HISS + one-dimensional multiphonon theory with HSE06 coupling predicts that palladium substituting for zirconium (Pd$_{\mathrm{Zr}}$) in monoclinic zirconium(IV) oxide (net spin 1 μB at charge +1 and 0 μB at charge 0) (remark: the same atoms are lower as another defect; the host also self-traps holes; such values missed their lab check badly, and real capture can be far faster) has a hole capture cross section by direct multiphonon emission at 300 K for the defect in charge state 0 of 8.3e-15 cm².

PBEsol on rescaled r²SCAN geometries gives (10$\bar{1}$0) cleavage through a layer of substitutional Sc on Ga sites in gallium mononitride (P6$_3$mc) (wurtzite structure, 1.51 Sc per nm² or 1 per 4 primitive cells of the plane, neutral cell, cut between atomic planes 1.84 Å apart, with Ga and N outermost on both sides) (remark: not checked against measurements) a relaxed ΔW$_{sep}$ per Sc atom (bulk-to-surface E$_{seg}$, negative if embrittling) of -0.46 eV, a change in relaxed work of separation ΔW$_{sep}$/W$_{sep}$,0 relative to the pure crystal of -3.2 % and a relaxed cleavage energy (sum over both faces) of 3.43 J/m2.

r²SCAN ΔSCF on r²SCAN+rVV10 geometries gives a C atom (in C16H40N4Ta, which has no bond to the surface; bonded to 3 H and C; one of 9 alike) of reacted Ta(NtBu)(NEt2)3 (turned into C16H40N4Ta (with H from the slab, with no bond to the surface)) on β-Si$_3$N$_4$(0001) (6.0 OH/nm², 6.0 NH/nm²) (coverage 0.67 per nm²) (remark: not checked against measurements; the surface is metastable, as it has a lower form; other products may be lower) a core-level C 1s binding-energy shift (relative to C bonded to 3 H and C in gaseous Ta(NtBu)(NEt2)3, a mean over 9 such atoms) of 0.89 eV, an initial-state part of the C 1s shift (relative to C bonded to 3 H and C in gaseous Ta(NtBu)(NEt2)3, a mean over 9 such atoms) of 1.48 eV and a final-state (screening) part of the C 1s shift (relative to C bonded to 3 H and C in gaseous Ta(NtBu)(NEt2)3, a mean over 9 such atoms) of -0.59 eV.

r²SCAN ΔSCF on r²SCAN+rVV10 geometries predicts that an S atom (in F3S, which has no bond to the surface; bonded to 3 F) of reacted SF4 (split into F3S (with no bond to the surface) and F (on Hf)) on fluorinated ($\bar{1}$11) facet of m-HfO$_2$ (θ_F = 18.3 nm⁻²) (coverage 0.76 per nm²) (remark: its lab check passed, but had no case like this; the surface is metastable, as it has a lower form; other products may be lower; less sure, as electrons probably drifted into a level that the hole pulls down; functionals disagree widely) has a S 2p3/2 binding energy (referenced to the vacuum level of the adsorbate-free surface, calibrated to one measured line) of 178.08 eV.

HSE06 predicts that vanadium (V, which isn't a vacancy) on Al's site in wurtzite AlN (P63mc) (in its lowest form at each charge) (remark: not checked against measurements) has a (+/0) defect level above the top of the valence band of 2.30 eV, a rate of change with pressure of E$_T$ − E$_V$ for the (+1/0) level of 13 meV/GPa and a linear pressure coefficient of E$_{CBM}$ − ε(+1/0) of 30 meV/GPa.

r²SCAN-D4//ωB97X-D3(BJ) predicts that the protonolysis reaction Pt(CH$_3$)$_2$(CO)$_2$(g) + CH$_3$CH$_2$OH(g) → Pt(CH$_3$CH$_2$O)(CH$_3$)(CO)$_2$(g) + CH$_4$(g) (remark: the same calculation in ωB97M-V missed its lab check on activation energies) has an enthalpic barrier at 298 K from infinitely separated reactants along the singlet reaction path of 132.1 kJ/mol.

PBEsol gives the band of the O-C stretch of CH3 bonded to O (the 3rd highest in wavenumber of 3 such; one mode per cell) at the reacting site before the step O-Hf(OMe)3* + H2S → O-Hf(OMe)2(SH)* + MeOH (earlier: Hf(OMe)4 monomer binds at O-H and loses OMe as MeOH) on (101) surface of α-cristobalite SiO$_2$ with 4.9 Q³ silanols/nm² (1.6 nm² cell) an average length of the stretching bonds of 1.422 Å.

transition-state theory with Eckart tunneling on r²SCAN-D4//ωB97X-D3(BJ) predicts that the vapor-phase conversion of Ti(CH$_3$)Cl$_3$ and Al(C$_2$H$_5$)$_3$ into Ti(C$_2$H$_5$)Cl$_3$ and Al(C$_2$H$_5$)$_2$(CH$_3$) by exchange of ligands (remark: not checked against measurements) has a log10 k at 100 °C (high-pressure limit, k in cm³ molecule⁻¹ s⁻¹) of -18.3, a log10 k at 200 °C (high-pressure limit, k in cm³ molecule⁻¹ s⁻¹) of -17.9, a log10 k at 300 °C (high-pressure limit, k in cm³ molecule⁻¹ s⁻¹) of -17.6 and a log10 k at 400 °C (high-pressure limit, k in cm³ molecule⁻¹ s⁻¹) of -17.3.

HSE06 on r²SCAN geometries predicts that an O atom (bonded to 2 In, 1 Ga and 1 Zn; 3.35 Å from the defect) at interstitial H (charge -1; as H on metal; nearest metals Zn at 1.7 Å, In at 1.9 Å, Zn at 2.6 Å, In at 3.2 Å and In at 3.3 Å) in amorphous In-Ga-Zn oxide (In:Ga:Zn = 5:1:3) (remark: such values missed their lab check; a learned potential made the glass; usually not the lowest form at this charge; includes a lasting rearrangement of the glass) has a ¹⁷O quadrupolar coupling constant C_Q of 3.66 MHz.

BEEF-vdW on rev-vdW-DF2 geometries gives an ordered monolayer of the phosphonic acid C12H11O3P (R-PO(OH)2 → RPO3H* + ½ H2, R = biphenyl-4-yl) on clean (110) facet of RuAl (remark: this kind of calculation missed its lab check; r2SCAN+rVV10's magnetism here may be an artefact) a packing density with the lower energy per molecule (3.19 vs. 3.99) of 3.19 molecules/nm².

HSE06 on r²SCAN geometries gives an O atom (bonded to 2 In and 1 Ga; 3.32 Å from the defect) at an O vacancy (charge 0; the missing O was bonded to 4 In; nearest metals In at 1.6 Å, In at 1.9 Å, In at 2.0 Å, In at 2.7 Å and In at 3.6 Å) in amorphous mixed oxide of indium, gallium and zinc in the atomic proportions 4:1:1 (remark: such values missed their lab check; a learned potential made the glass) a ¹⁷O quadrupolar coupling constant C_Q of 5.52 MHz.

r²SCAN predicts that a gallium antisite on the arsenic site neighboring selenium substituting for arsenic (Ga$_{\mathrm{As}}$–Se$_{\mathrm{As}}$) in gallium monoarsenide (charge -1) has a Bader charge on a single Ga atom at 1.5 Å from the defect centre of 0.47 e, a Bader charge on a single Ga atom at 2.0 Å from the defect centre of -0.05 e, an average Bader charge of 2 Ga atoms 3.1 Å from the defect center of 0.45 e, an average Bader charge of 2 Ga atoms 3.2 Å from the defect center of 0.71 e, a Bader charge on a single As atom at 3.5 Å from the defect centre of -0.66 e and a Bader charge on a single Ga atom at 4.2 Å from the defect centre of 0.44 e.

LAK on r²SCAN geometries predicts that a Zn atom (bonded to 4 O; 3.26 Å from the defect) at interstitial H (charge +1; as a hydroxyl; nearest metals Ga at 2.6 Å, In at 2.7 Å, In at 2.8 Å, In at 2.9 Å and Zn at 3.3 Å) in amorphous In-Ga-Zn oxide (In:Ga:Zn = 5:1:6) (remark: such values missed their lab check; a learned potential made the glass; the sign means little, as η is near 1) has a nuclear quadrupole coupling constant C_Q of ⁶⁷Zn of 17.3 MHz.

DD-PBE0 + transition-state theory with r²SCAN prefactors gives interstitial H in amorphous Ga2O3 (remark: a learned potential made the glass; the activation energy is too high, to judge by measurements) a sample-to-sample standard deviation of the diffusion activation energy, charge +1, 100–400 °C of 0.23 eV.

LAK on r²SCAN geometries gives P4̅m2 InAlP$_2$ with O at 3.4×10²⁰ cm⁻³ on 1.56% of P sites (ordered alloy, periodic array of neutral dopants, at the undoped r2SCAN lattice, no spin-orbit coupling) (remark: not checked against measurements) a net magnetic moment per dopant of 1 Bohr magnetons, a local spin moment m_O of 0.09 Bohr magnetons and a mag. moment on the atoms bonded to O of 0.27 Bohr magnetons.

optB88-vdW//rev-vdW-DF2 predicts that the reaction Si2Cl6* → 2 SiCl3* on Si-terminated IrSi(011) (axes b < a < c) precovered with 5.1 F per nm² (1.57 nm² cell) (remark: the same calculation in rev-vdW-DF2 missed its lab check on clean surfaces' barriers; only an estimate, as no saddle converged; the clean surface's value is doubtful) has a ΔE$_{TS}$ relative to the clean surface (gas-phase reference for both) of 1.57 eV.